## AlPdEr (space group Pnma)
r2SCAN results
resistivity temperature coefficient α at 300 K: 0.36 % per K
electrical resistivity at 77 K: 5.1 μΩ-cm
electrical resistivity ρ at 300 K of a 8 nm wire oriented along the most favourable of the three axes: 33 μΩ-cm
current-weighted electron mean free path at 300 K: 7.5 nm
Drude momentum relaxation time at 300 K: 13 fs
carrier thermal conductivity at 300 K according to the Wiedemann–Franz law: 27 W m⁻¹ K⁻¹

## AgYSe2 (space group P-421m), valence-band holes
HSE06 with spin–orbit coupling results
maximum PF/τ at 300 K with a Seebeck coefficient of at least 100 μV/K in magnitude: 2.9 ×10¹⁰ W/(m K² s)
maximum PF/τ at 600 K with a Seebeck coefficient of at least 100 μV/K in magnitude: 8.0 ×10¹⁰ W/(m K² s)

## TiCr3GaSe8 (space group R3m)
r2SCAN and PBEsol+U results
static k value: 15

## ZnMoN2 (space group P63mc), at 600 K
r2SCAN results
lattice thermal conductivity κ_L of an individual 100 nm crystallite along the a axis: 9.6 W m⁻¹ K⁻¹
lattice thermal conductivity κ_L of an individual 100 nm crystallite along the b axis: 9.6 W m⁻¹ K⁻¹
κ_L ∥ c (within one 100 nm grain): 4.8 W m⁻¹ K⁻¹